Computed values

With PBEsol, we obtain for a nanosheet of BiInS3 (bismuth indium sulfide) (constrained to the BiInSe3 lattice) (remark: without LO-TO splitting) a highest optical phonon frequency at Γ of 253 cm⁻¹.